Computed values

Crystal  Case  Theory  Remark  Zn 2p3/2 BE shift from the substrate signal [eV]
bare a-InGaZnO4  surface Zn atom (bonded to 3 O, and to Cl of the adsorbate; 1.7 Å below the adsorbate-free surface's top heavy atom) beside intact adsorbed GaCl3, surface coverage 0.86 nm⁻²  HSE06 ΔSCF on r²SCAN+rVV10 geometries  its lab check passed, but had no case like this; one small patch, and a learned potential made the glass; partly dissociated, with a bond stretched by over 18%  0.41
hydroxylated wurtzite ZnO(0001), with 5.6 bridging OH per nm²  surface Zn atom (bonded to 3 O, and to O of the adsorbate; 1.2 Å below the adsorbate-free surface's top heavy atom) beside reacted EtOH (split into C2H5O (on Zn) and H (on O)), coverage 0.92 per nm²  PBEsol ΔSCF on r²SCAN+rVV10 geometries  the slab has an unscreened polarization field; the slab's own field lowers the top's lines by roughly 0.2 eV against the substrate's; other products may be lower  0.05